Simulation summary

We ran DFT-r2SCAN on ZnSn(BO3)2 in R-3 and found that its mean phonon frequency (Zn) is 164 cm-1, its mean phonon frequency (Sn) is 208 cm-1, its mean phonon frequency (B) is 904 cm-1 and its mean phonon frequency (O) is 530 cm-1.
We ran DFT-r2SCAN on Na4Ga3Ge3O12Br in P-43n and found that its mean phonon frequency (Na) is 191 cm-1, its mean phonon frequency (Ga) is 255 cm-1, its mean phonon frequency (Ge) is 303 cm-1, its mean phonon frequency (O) is 471 cm-1 and its mean phonon frequency (Br) is 78 cm-1.
We ran DFT-r2SCAN on NiAl2S4 in P4122 and found that its mean phonon frequency (Ni) is 175 cm-1, its mean phonon frequency (Al) is 301 cm-1 and its mean phonon frequency (S) is 273 cm-1.
We ran DFT-r2SCAN on monoclinic Hf2TiNi2Pd2As4 in Pm and found that its mean phonon frequency is 167 cm-1, its Debye temperature of the mean phonon frequency is 321 K, its widest phonon gap is 27 cm-1, its zero point energy is 31.1 meV/atom and its isochoric specific heat at 298 K is 0.250 J/(g K).
We ran DFT-r2SCAN on monoclinic ScAl3N4 in Cm and found that its mean phonon frequency (Sc) is 325 cm-1, its mean phonon frequency (Al) is 409 cm-1 and its mean phonon frequency (N) is 581 cm-1.
We ran r2SCAN+rVV10 on tetragonal Ag2CdSnTe4 in I-42m and found that its mean phonon frequency (Ag) is 80 cm-1, its mean phonon frequency (Cd) is 90 cm-1, its mean phonon frequency (Sn) is 128 cm-1 and its mean phonon frequency (Te) is 106 cm-1.
When RbTbCdTe3 in Cmcm is calculated with r2SCAN+rVV10, the mean phonon frequency (Rb) is 65 cm-1, the mean phonon frequency (Tb) is 88 cm-1, the mean phonon frequency (Cd) is 101 cm-1 and the mean phonon frequency (Te) is 97 cm-1.
We ran DFT-r2SCAN on rhombohedral Ca3WO6 in R-3 and found that its mean phonon frequency (Ca) is 238 cm-1, its mean phonon frequency (W) is 186 cm-1 and its mean phonon frequency (O) is 429 cm-1.
We ran r2SCAN+U on triclinic La4FeGa3O12 in P-1 and found that its mean phonon frequency (La) is 130 cm-1, its mean phonon frequency (Fe) is 264 cm-1, its mean phonon frequency (Ga) is 239 cm-1 and its mean phonon frequency (O) is 394 cm-1.
We ran DFT-r2SCAN on orthorhombic BaYAgS3 in Cmcm and found that its mean phonon frequency (Ag) is 93 cm-1, its mean phonon frequency (Ba) is 78 cm-1, its mean phonon frequency (Y) is 137 cm-1 and its mean phonon frequency (S) is 218 cm-1.
We ran DFT-r2SCAN on monoclinic IrVO5 in C2/c and found that its mean phonon frequency is 409 cm-1, its Debye temperature of the mean phonon frequency is 784 K, its widest phonon gap is 202 cm-1, its zero point energy is 76.0 meV/atom and its isochoric specific heat at 298 K is 0.387 J/(g K).
We ran DFT-r2SCAN on B2 PdIn and found that its mean phonon frequency (Pd) is 87 cm-1 and its mean phonon frequency (In) is 119 cm-1.
We ran DFT-r2SCAN on orthorhombic LaNiSn2 in Cmcm and found that its mean phonon frequency (La) is 96 cm-1, its mean phonon frequency (Ni) is 170 cm-1 and its mean phonon frequency (Sn) is 122 cm-1.
When monoclinic MgFeF5 in P21/c is calculated with r2SCAN+U, the mean phonon frequency (Mg) is 318 cm-1, the mean phonon frequency (Fe) is 285 cm-1 and the mean phonon frequency (F) is 299 cm-1.
We ran DFT-r2SCAN on orthorhombic NaAg(NO2)2 in Fdd2 and found that its mean phonon frequency (Na) is 172 cm-1, its mean phonon frequency (Ag) is 74 cm-1, its mean phonon frequency (N) is 677 cm-1 and its mean phonon frequency (O) is 417 cm-1.
When tetragonal PtGaCrO6 in P42nm is calculated with DFT-r2SCAN, the mean phonon frequency is 411 cm-1, the Debye temperature of the mean phonon frequency is 788 K, the widest phonon gap is 45 cm-1, the zero point energy is 76.4 meV/atom and the isochoric specific heat at 298 K is 0.388 J/(g K).
When tetragonal BaMg4Si3 in P4/mmm is calculated with DFT-r2SCAN, the mean phonon frequency (Ba) is 89 cm-1, the mean phonon frequency (Mg) is 218 cm-1 and the mean phonon frequency (Si) is 242 cm-1.
We ran r2SCAN+U on YVO3 in Pnma and found that its mean phonon frequency (Y) is 181 cm-1, its mean phonon frequency (V) is 310 cm-1 and its mean phonon frequency (O) is 434 cm-1.
When tetragonal KTl(CN)4 in I41/a is calculated with DFT-r2SCAN, the mean phonon frequency (K) is 84 cm-1, the mean phonon frequency (Tl) is 78 cm-1, the mean phonon frequency (C) is 625 cm-1 and the mean phonon frequency (N) is 478 cm-1.
We ran r2SCAN+rVV10 on monoclinic LaCuSe2 in P21/c and found that its mean phonon frequency is 125 cm-1, its Debye temperature of the mean phonon frequency is 239 K, its widest phonon gap is 0 cm-1, its zero point energy is 23.2 meV/atom and its isochoric specific heat at 298 K is 0.267 J/(g K).
When double perovskite Sr2ScTaO6 in P21/c is calculated with DFT-r2SCAN, the mean phonon frequency (Sr) is 128 cm-1, the mean phonon frequency (Sc) is 301 cm-1, the mean phonon frequency (Ta) is 183 cm-1 and the mean phonon frequency (O) is 401 cm-1.
When KAlSiS4 in I-4 is calculated with r2SCAN+rVV10, the mean phonon frequency (K) is 129 cm-1, the mean phonon frequency (Al) is 330 cm-1, the mean phonon frequency (Si) is 383 cm-1 and the mean phonon frequency (S) is 245 cm-1.
We ran DFT-r2SCAN on orthorhombic VNiP in Pnma and found that its mean phonon frequency (V) is 224 cm-1, its mean phonon frequency (Ni) is 213 cm-1 and its mean phonon frequency (P) is 346 cm-1.
We ran DFT-r2SCAN on Dy2O2S in P-3m1 and found that its mean phonon frequency (Dy) is 140 cm-1, its mean phonon frequency (O) is 424 cm-1 and its mean phonon frequency (S) is 247 cm-1.